At the r2SCAN+rVV10 level, hexagonal GaN(112̄0) covered by cubic TmAu(110) shows a shortest interatomic distance across the interface of 2.10 angstrom and an interface dipole Δ of -1.18 eV.

At the r2SCAN+rVV10 level, Ni(001) on GeO2(0001) (quartz structure) (remark: this method failed a lab check: a work of adhesion's change between two substrates) shows a work of interfacial separation per unit area of 1.30 J/m^2, an adhesion work (no more than twice the surface energy of the metal) of 1.30 J/m^2 and a contact angle (CA) of 124 °.

At the r2SCAN+rVV10 level, Re(0001) on Ti-ended PbTiO₃(100) (remark: this method failed a lab check: a work of adhesion's change between two substrates) shows a work of interfacial separation per unit area of 1.92 J/m^2, an adhesion work (no more than twice the surface energy of the metal) of 1.92 J/m^2 and a contact angle (CA) of 114 °.

At the r2SCAN+rVV10 level, cubic TiCoSb(110) covered by hexagonal YSi₂(101̄0) (remark: this method failed a lab check: work of separation) shows an interface separation energy of 2.57 J/m^2.

At the r2SCAN+rVV10 with HSE06 band edges level, Pm-3m SrTl(100) on Pnma LaYO3(100) (remark: this method failed a lab check: a barrier's change between two metals on one substrate) shows an electron injection barrier of 1.45 eV and a hole injection barrier of 4.91 eV.

At the r2SCAN+rVV10 level, Pd(111) on CdF₂(111) (remark: this method failed a lab check: a work of adhesion's change between two substrates) shows a work of interfacial separation per unit area of 0.82 J/m^2, an adhesion work (no more than twice the surface energy of the metal) of 0.82 J/m^2 and a contact angle (CA) of 125 °.

At the r2SCAN+rVV10 with HSE06 band edges level, the rhombohedral SrCN₂(011̄2)/orthorhombic perovskite YScO₃(100) interface shows an E_v(film) - E_v(substrate) of 1.40 eV and an E_c(film) - E_c(substrate) of -0.50 eV.

According to r2SCAN+rVV10 with HSE06 band edges, the orthorhombic SrH₂(001)/tetragonal Cu₂CdSiTe₄(001) interface has an E_v(film) - E_v(substrate) of -1.68 eV and an E_c(film) - E_c(substrate) of 1.39 eV.

At the r2SCAN+rVV10 level, Pt(111) on polar orthorhombic hafnia-structured ZrO₂(100) shows an equilibrium interfacial distance d_0 of 1.92 angstrom.

According to a dielectric-dependent hybrid + SOC, the β-AlIn₀.₂₅Ga₀.₇₅O₃/β-Al₀.₂₅Ga₁.₇₅O₃ interface (substrate: β-Ga₂O₃(010)) has an E_c(second layer) - E_c(first layer) of -0.361 eV, a calculated band gap E_g of the first layer of 5.733 eV and a calculated band gap E_g of the second layer of 5.240 eV.

According to r2SCAN with HSE06 band edges, Ba in contact with c-BN(110) (remark: this method failed its lab check) has an electron injection barrier of 1.66 eV and a hole injection barrier of 4.12 eV.

At the r2SCAN with HSE06's opening level, amorphous SiO₂/largely crystalline HfO₂ with a layer of Mo-Dy oxide containing 75% Mo and 25% Dy (remark: a learned potential made the glass; 4f levels left out) shows a calculated E_g(slab) of 3.163 eV.